Calculated properties

Task: estimate the r2SCAN meta-GGA result for CrMoSi3C5 (R3m).
Answer: formation enthalpy 0.06 eV/atom